Simulation summary

rhombohedral Li₂MgNi₃O₈ (space group R-3m, rhombohedral), (0001) surface, nonmagnetic calculation by r2SCAN meta-GGA => specific surface energy 1.27 J/m2
tetragonal Sc₂Pt₂SnTe (space group P-4m2, tetragonal), (001) surface by r²SCAN+rVV10 (remark: may be polar) => specific surface energy 1.46 J/m2
tetragonal Ta₄SeS (space group P4/nmm, tetragonal), (001) surface by r²SCAN+D4 => specific surface energy 0.20 J/m2
rhombohedral Y₃HfN₄ (space group R-3m, rhombohedral) by r2SCAN meta-GGA => formation energy -1.97 eV atom⁻¹
rhombohedral AgPt₃F₁₈ (space group R-3, rhombohedral) by r2SCAN meta-GGA => formation energy -1.32 eV atom⁻¹
monoclinic NaGdI₄ (space group P2/c, monoclinic) by r2SCAN meta-GGA => computed bandgap energy 2.40 eV
rhombohedral Ca₂Y₂HfCO₂N₂ (space group R3m, rhombohedral) by r2SCAN meta-GGA => D_calc 6.04 g/cm^3, ΔE vs. competing phases 97 meV per atom, cohesive energy 6.36 eV atom⁻¹
cubic Sc₆Os₆Ga₁₇ (space group Fm-3m, cubic) by r2SCAN meta-GGA => formation energy -0.49 eV atom⁻¹